Computed values

Task: estimate the r2SCAN meta-GGA result for NaSrCu2P2 (P-6m2).
Answer: ρ<sub>ph</sub>(300 K) along the best-conducting direction (r2SCAN) 10.15 uOhm cm, maximum-to-minimum directional resistivity ratio from the r²SCAN functional 91.83, phonon-limited resistivity at 77 K from the Ziman formula (r2SCAN) 1.86 uOhm cm, phonon-limited temperature coefficient of resistivity α (r2SCAN, 300 K) 0.39 % per K, r2SCAN Drude scattering time τ at room temperature 21.3 fs and r2SCAN plasma frequency 3.90 eV

Task: estimate the r2SCAN meta-GGA result for cubic Ca<sub>3</sub>HgN (Pm-3m, #221).
Answer: ρ<sub>ph</sub>(300 K) along the best-conducting direction (r2SCAN) 26.46 uOhm cm

Q: What does r2SCAN meta-GGA give for tetragonal hafnium silicon telluride (HfSiTe) (P4/nmm, #129)?
A: The ρ<sub>ph</sub>(300 K) along the best-conducting direction (r2SCAN) is 10.97 uOhm cm, the maximum-to-minimum directional resistivity ratio from the r²SCAN functional is 18.36, the phonon-limited resistivity at 77 K from the Ziman formula (r2SCAN) is 1.82 uOhm cm, the phonon-limited temperature coefficient of resistivity α (r2SCAN, 300 K) is 0.396 % per K, the r2SCAN Drude scattering time τ at room temperature is 22.4 fs and the r2SCAN plasma frequency is 3.70 eV.

Q: What does r2SCAN meta-GGA give for orthorhombic Zr<sub>2</sub>Al<sub>3</sub> (Fdd2, #43)?
A: The ρ<sub>ph</sub>(300 K) along the best-conducting direction (r2SCAN) is 24.23 uOhm cm, the maximum-to-minimum directional resistivity ratio from the r²SCAN functional is 2.42, the phonon-limited resistivity at 77 K from the Ziman formula (r2SCAN) is 4.81 uOhm cm, the phonon-limited TCR at room temperature is 0.378 % per K, the r2SCAN Drude scattering time τ at room temperature is 13.5 fs and the r2SCAN plasma frequency is 3.18 eV.

Q: What does r2SCAN meta-GGA give for tetragonal LiPt<sub>2</sub>Zn (P4/mmm, #123)?
A: The ρ<sub>ph</sub>(300 K) along the best-conducting direction (r2SCAN) is 4.14 uOhm cm, the maximum-to-minimum directional resistivity ratio from the r²SCAN functional is 1, the phonon-limited resistivity at 77 K from the Ziman formula (r2SCAN) is 0.82 uOhm cm, the phonon-limited temperature coefficient of resistivity α (r2SCAN, 300 K) is 0.35 % per K, the Drude relaxation time at room temperature is 25.8 fs and the r2SCAN plasma frequency is 6.77 eV.

Q: What does r2SCAN meta-GGA give for MAX-phase V<sub>2</sub>GeC?
A: The ρ<sub>ph</sub>(300 K) along the best-conducting direction (r2SCAN) is 28.36 uOhm cm, the maximum-to-minimum directional resistivity ratio from the r²SCAN functional is 1.09, the phonon-limited resistivity at 77 K from the Ziman formula (r2SCAN) is 2.38 uOhm cm, the phonon-limited temperature coefficient of resistivity α (r2SCAN, 300 K) is 0.45 % per K, the r2SCAN Drude scattering time τ at room temperature is 9.6 fs and the r2SCAN plasma frequency is 4.17 eV.

Task: estimate the r2SCAN meta-GGA result for trigonal TlCoTe<sub>2</sub> (P-3m1, #164).
Answer: ρ<sub>ph</sub>(300 K) along the best-conducting direction (r2SCAN) 46.91 uOhm cm

Task: estimate the r2SCAN meta-GGA result for tetragonal ScMgSn<sub>2</sub> (P4/mmm, #123).
Answer: ρ<sub>ph</sub>(300 K) along the best-conducting direction (r2SCAN) 19.10 uOhm cm, maximum-to-minimum directional resistivity ratio from the r²SCAN functional 1.42, phonon-limited resistivity at 77 K from the Ziman formula (r2SCAN) 4.07 uOhm cm, phonon-limited temperature coefficient of resistivity α (r2SCAN, 300 K) 0.349 % per K, r2SCAN Drude scattering time τ at room temperature 5.7 fs and r2SCAN plasma frequency 6.34 eV

Task: estimate the r2SCAN meta-GGA result for hexagonal ScTiB<sub>4</sub> (P6/mmm, #191).
Answer: ρ<sub>ph</sub>(300 K) along the best-conducting direction (r2SCAN) 6.75 uOhm cm

Task: estimate the r2SCAN meta-GGA result for tetragonal Ru<sub>2</sub>GaAl<sub>2</sub> (I4/mmm, #139).
Answer: ρ<sub>ph</sub>(300 K) along the best-conducting direction (r2SCAN) 7.45 uOhm cm, maximum-to-minimum directional resistivity ratio from the r²SCAN functional 4.98, phonon-limited resistivity at 77 K from the Ziman formula (r2SCAN) 1.32 uOhm cm, phonon-limited temperature coefficient of resistivity α (r2SCAN, 300 K) 0.381 % per K, Drude relaxation time at room temperature 26.0 fs and r2SCAN plasma frequency 4.30 eV

Task: estimate the r2SCAN meta-GGA result for tetragonal BaMg<sub>2</sub>Si<sub>2</sub> (I4/mmm, #139).
Answer: ρ<sub>ph</sub>(300 K) along the best-conducting direction (r2SCAN) 59.71 uOhm cm, maximum-to-minimum directional resistivity ratio from the r²SCAN functional 1.34, phonon-limited resistivity at 77 K from the Ziman formula (r2SCAN) 8.98 uOhm cm, phonon-limited TCR at room temperature 0.37 % per K, r2SCAN Drude scattering time τ at room temperature 19.6 fs and r2SCAN plasma frequency 1.96 eV

Q: What does r2SCAN meta-GGA give for Zr2CN (P4/mmm)?
A: The ρ<sub>ph</sub>(300 K) along the best-conducting direction (r2SCAN) is 12.82 uOhm cm, the maximum-to-minimum directional resistivity ratio from the r²SCAN functional is 1.19, the phonon-limited resistivity at 77 K from the Ziman formula (r2SCAN) is 1.02 uOhm cm, the phonon-limited temperature coefficient of resistivity α (r2SCAN, 300 K) is 0.47 % per K, the r2SCAN Drude scattering time τ at room temperature is 8.9 fs and the r2SCAN plasma frequency is 6.18 eV.

Task: estimate the r2SCAN meta-GGA result for cubic Zr<sub>3</sub>Al (Pm-3m, #221).
Answer: ρ<sub>ph</sub>(300 K) along the best-conducting direction (r2SCAN) 36.51 uOhm cm, maximum-to-minimum directional resistivity ratio from the r²SCAN functional 1, phonon-limited resistivity at 77 K from the Ziman formula (r2SCAN) 5.72 uOhm cm, phonon-limited temperature coefficient of resistivity α (r2SCAN, 300 K) 0.36 % per K, r2SCAN Drude scattering time τ at room temperature 9.5 fs and r2SCAN plasma frequency 3.75 eV

Task: estimate the r2SCAN meta-GGA result for rhombohedral Li<sub>2</sub>YCu<sub>2</sub>As<sub>2</sub> (R-3m, #166).
Answer: ρ<sub>ph</sub>(300 K) along the best-conducting direction (r2SCAN) 48.61 uOhm cm, maximum-to-minimum directional resistivity ratio from the r²SCAN functional 1.3, phonon-limited resistivity at 77 K from the Ziman formula (r2SCAN) 12.26 uOhm cm, phonon-limited temperature coefficient of resistivity α (r2SCAN, 300 K) 0.348 % per K, r2SCAN Drude scattering time τ at room temperature 6.4 fs and r2SCAN plasma frequency 3.65 eV

Task: estimate the r2SCAN meta-GGA result for tetragonal Ba<sub>2</sub>IrH<sub>4</sub> (I4/mmm, #139).
Answer: ρ<sub>ph</sub>(300 K) along the best-conducting direction (r2SCAN) 12.88 uOhm cm, maximum-to-minimum directional resistivity ratio from the r²SCAN functional 9.93, phonon-limited resistivity at 77 K from the Ziman formula (r2SCAN) 3.58 uOhm cm, phonon-limited temperature coefficient of resistivity α (r2SCAN, 300 K) 0.376 % per K, r2SCAN Drude scattering time τ at room temperature 28.7 fs and r2SCAN plasma frequency 3.05 eV

Q: What does r2SCAN meta-GGA give for cubic ordered Ba<sub>0.5</sub>Sr<sub>0.5</sub>Pd<sub>2</sub> (F-43m, #216)?
A: The ρ<sub>ph</sub>(300 K) along the best-conducting direction (r2SCAN) is 26.91 uOhm cm, the maximum-to-minimum directional resistivity ratio from the r²SCAN functional is 1, the phonon-limited resistivity at 77 K from the Ziman formula (r2SCAN) is 5.59 uOhm cm, the phonon-limited temperature coefficient of resistivity α (r2SCAN, 300 K) is 0.344 % per K, the r2SCAN Drude scattering time τ at room temperature is 31.5 fs and the r2SCAN plasma frequency is 2.40 eV.

Task: estimate the r2SCAN meta-GGA result for tetragonal Li<sub>2</sub>PdH<sub>2</sub> (I4/mmm, #139).
Answer: ρ<sub>ph</sub>(300 K) along the best-conducting direction (r2SCAN) 7.41 uOhm cm, maximum-to-minimum directional resistivity ratio from the r²SCAN functional 18.29, phonon-limited resistivity at 77 K from the Ziman formula (r2SCAN) 0.79 uOhm cm, phonon-limited temperature coefficient of resistivity α (r2SCAN, 300 K) 0.56 % per K, Drude relaxation time at room temperature 42.8 fs and r2SCAN plasma frequency 3.25 eV

Task: estimate the r2SCAN meta-GGA result for orthorhombic CaNiAl<sub>4</sub> (Cmcm, #63).
Answer: ρ<sub>ph</sub>(300 K) along the best-conducting direction (r2SCAN) 8.11 uOhm cm, maximum-to-minimum directional resistivity ratio from the r²SCAN functional 2.77, ρ<sub>ph</sub>(77 K) from Ziman's resistivity formula 1.66 uOhm cm, phonon-limited temperature coefficient of resistivity α (r2SCAN, 300 K) 0.378 % per K, r2SCAN Drude scattering time τ at room temperature 13.9 fs and r2SCAN plasma frequency 5.25 eV

Task: estimate the r2SCAN meta-GGA result for fluorite-type PtSn2 (Fm-3m).
Answer: ρ<sub>ph</sub>(300 K) along the best-conducting direction (r2SCAN) 11.71 uOhm cm, maximum-to-minimum directional resistivity ratio from the r²SCAN functional 1, phonon-limited resistivity at 77 K from the Ziman formula (r2SCAN) 2.45 uOhm cm, phonon-limited temperature coefficient of resistivity α (r2SCAN, 300 K) 0.34 % per K, r2SCAN Drude scattering time τ at room temperature 12.0 fs and r2SCAN plasma frequency 5.90 eV

Task: estimate the r2SCAN meta-GGA result for Ti<sub>2</sub>ZnC MAX phase.
Answer: ρ<sub>ph</sub>(300 K) along the best-conducting direction (r2SCAN) 20.99 uOhm cm

Task: estimate the r2SCAN meta-GGA result for Pd3InH (Pm-3m).
Answer: ρ<sub>ph</sub>(300 K) along the best-conducting direction (r2SCAN) 14.35 uOhm cm, maximum-to-minimum directional resistivity ratio from the r²SCAN functional 1, phonon-limited resistivity at 77 K from the Ziman formula (r2SCAN) 2.10 uOhm cm, phonon-limited temperature coefficient of resistivity α (r2SCAN, 300 K) 0.416 % per K, r2SCAN Drude scattering time τ at room temperature 33.6 fs and r2SCAN plasma frequency 3.18 eV

Task: estimate the r2SCAN meta-GGA result for tetragonal YRu<sub>2</sub>P<sub>2</sub> (I4/mmm, #139).
Answer: ρ<sub>ph</sub>(300 K) along the best-conducting direction (r2SCAN) 12.97 uOhm cm

Q: What does r2SCAN meta-GGA give for hexagonal BaPtC<sub>3</sub> (P6/mmm, #191)?
A: The ρ<sub>ph</sub>(300 K) along the best-conducting direction (r2SCAN) is 4.45 uOhm cm, the maximum-to-minimum directional resistivity ratio from the r²SCAN functional is 21.94, the phonon-limited resistivity at 77 K from the Ziman formula (r2SCAN) is 1.04 uOhm cm, the phonon-limited temperature coefficient of resistivity α (r2SCAN, 300 K) is 0.511 % per K, the r2SCAN Drude scattering time τ at room temperature is 44.0 fs and the r2SCAN plasma frequency is 4.13 eV.

Q: What does r2SCAN meta-GGA give for tetragonal KCo<sub>2</sub>P<sub>2</sub> (I4/mmm, #139)?
A: The ρ<sub>ph</sub>(300 K) along the best-conducting direction (r2SCAN) is 12.13 uOhm cm, the maximum-to-minimum directional resistivity ratio from the r²SCAN functional is 18.61, the ρ<sub>ph</sub>(77 K) from Ziman's resistivity formula is 1.80 uOhm cm, the phonon-limited temperature coefficient of resistivity α (r2SCAN, 300 K) is 0.401 % per K, the r2SCAN Drude scattering time τ at room temperature is 25.0 fs and the r2SCAN plasma frequency is 3.32 eV.